1. Ag4Cd4Bi [I4/mmm]: r2SCAN-L (remark: doubtful: it includes the strain energy of another functional's geometry) heat of formation 0.0 eV per atom
2. Ti8N [P42/mnm]: PET-OMat-S (machine-learned potential) heat of formation -0.4 eV per atom
3. Mg2PbZnTe4 [Pm]: r²SCAN heat of formation -0.7 eV per atom
4. Zr2Ru3NiSi2Ge [Amm2]: HSE06 heat of formation -0.7 eV per atom
5. TcOF4 [C2/c]: BEEF-vdW heat of formation -2.0 eV per atom
6. Sr2LuAsO6 [C2/m]: MACE-MPA-0 (machine-learned potential) heat of formation -2.8 eV per atom
7. W2Co2Ni3 [Cmmm]: GGA-PBEsol heat of formation 0.1 eV per atom
8. Co3Pt2Ni [P3m1]: HSE06 heat of formation -0.2 eV per atom
9. CdAlH5 [Immm]: SCAN (remark: doubtful: it includes the strain energy of another functional's geometry) heat of formation 0.1 eV per atom
10. CuNiS2 [P63/mmc]: MACE-MPA-0 (machine-learned potential) heat of formation -0.2 eV per atom
11. TiCuNiGa [F-43m]: GGA-PBEsol heat of formation -0.4 eV per atom
12. ScPS2Se2 [P1]: r²SCAN heat of formation -0.9 eV per atom
13. Y2FeC [Immm], spins ferromagnetic: r²SCAN (remark: doubtful) heat of formation -0.3 eV per atom
14. BaPd5 [P6/mmm]: PET-OMat-S (machine-learned potential) heat of formation -0.3 eV per atom
15. Nb2Ru5Al [Pmmm]: PET-OMat-S (machine-learned potential) heat of formation -0.3 eV per atom
16. Ag2CdGeTe3S [P1], P1 order with 50% unlike pairs: PET-OMat-S (machine-learned potential) heat of formation -0.2 eV per atom
17. ZnAl2B6 [P6/mmm]: AM05 heat of formation 0.0 eV per atom
18. RhTeCl [C2/m]: rev-vdW-DF2 heat of formation -0.6 eV per atom
19. NbPdAg [I4mm]: RPA@r2SCAN heat of formation 0.0 eV per atom
20. HfMnPd6 [P4/mmm]: r²SCAN heat of formation -0.6 eV per atom
21. C5H12Te4 [I-4]: SCAN (remark: doubtful: it includes the strain energy of another functional's geometry) heat of formation 0.1 eV per atom
22. Zr6GaAl [P-6m2]: r²SCAN heat of formation -0.3 eV per atom
23. AlInS2 [R-3m]: r²SCAN heat of formation -0.9 eV per atom
24. AgAlSe2 [P42/m]: GGA-PBEsol heat of formation -0.5 eV per atom
25. Mg2La2Sb2N [I4/mmm]: MACE-MPA-0 (machine-learned potential) heat of formation -1.0 eV per atom
26. Ru9Ni [P-6m2]: GGA-PBEsol heat of formation 0.0 eV per atom
27. SrY2S3 [P-3m1], started as P-3m1 (form 2): r²SCAN heat of formation -2.3 eV per atom
28. PdTeBr [C2/m]: MS2 (remark: doubtful: it includes the strain energy of another functional's geometry) heat of formation -0.4 eV per atom
29. Hf5NbCo4 [P4/mmm]: HSE06 heat of formation -0.4 eV per atom
30. Ta4C5 [I4/m]: SevenNet-l3i5 (machine-learned potential) heat of formation -0.2 eV per atom
31. LuFeSi [Pnma]: r²SCAN heat of formation -0.5 eV per atom
32. Fe6PdPt3Ni4 [P1]: r²SCAN heat of formation -0.2 eV per atom